First-principles data

r²SCAN gives La2Co4Ge3As [P4mm] a formation energy from the elements of -0.6 eV atom⁻¹.
r²SCAN+U gives Na2Mn3Cl8 [C2/m, #12] a formation energy from the elements of -1.8 eV atom⁻¹.
r²SCAN predicts that LiAc(CN2)2 [P21/m, #11] has a formation energy from the elements of -0.9 eV atom⁻¹.
r²SCAN predicts that Ba2Ta2TeO10 [Pbca, #61] has a formation energy from the elements of -2.8 eV atom⁻¹.
r²SCAN+U predicts that ordered Ba1.5Ca0.5CoO4 [P-3m1, #164] has a formation energy from the elements of -2.3 eV atom⁻¹.
r²SCAN+U predicts that Tl3PuF7 [Cm, #8] has a formation energy from the elements of -2.8 eV atom⁻¹.
r²SCAN gives LiAgCu2O2 [Ibam, #72] a formation energy from the elements of -0.8 eV atom⁻¹.
r²SCAN gives MgNi15Sn4 [P4/mmm, #123] a formation energy from the elements of -0.1 eV atom⁻¹.
r²SCAN+U gives TiRuF6 [R-3] a formation energy from the elements of -2.8 eV atom⁻¹.
r²SCAN gives ScPt2Al4 [Pnma, #62] a formation energy from the elements of -1.0 eV atom⁻¹.
r²SCAN gives Hf6C4P [Cmcm, #63] a formation energy from the elements of -1.1 eV atom⁻¹.
r²SCAN gives CrFe5Pt6 [Cmmm, #65] a formation energy from the elements of -0.4 eV atom⁻¹.
r²SCAN gives Sc3NiRu2In3 [P-62m, #189] a formation energy from the elements of -0.5 eV atom⁻¹.
r²SCAN predicts that LaRh6Ge4 [P-6m2] has a formation energy from the elements of -0.8 eV atom⁻¹.
r²SCAN+U gives AgV2(PO4)(P2O7) [C2/c, #15] a formation energy from the elements of -2.4 eV atom⁻¹.
r²SCAN predicts that Y2Ag2NpS6 [C2/m, #12] has a formation energy from the elements of -1.6 eV atom⁻¹.
r²SCAN+U gives CoP3O9 [P-1, #2] a formation energy from the elements of -2.1 eV atom⁻¹.
r²SCAN gives Sc11Cu4In9 [Cmmm, #65] a formation energy from the elements of -0.5 eV atom⁻¹.
r²SCAN+U+rVV10 predicts that Fe2SnBr6Cl2 [P-3, #147] has a formation energy from the elements of -0.7 eV atom⁻¹.
r²SCAN+rVV10 gives RbYGeS4 [P21/m, #11] a formation energy from the elements of -1.5 eV atom⁻¹.
r²SCAN gives Ti2PdPt [Cmmm] a formation energy from the elements of -0.8 eV atom⁻¹.
r²SCAN gives Sc8As3PSe3 [R-3m, #166] a formation energy from the elements of -1.6 eV atom⁻¹.
r²SCAN gives Tm10Mn13C18 [I-43m, #217] a formation energy from the elements of -0.4 eV atom⁻¹.
r²SCAN gives Ti4InC2As [P-6m2, #187] a formation energy from the elements of -0.9 eV atom⁻¹.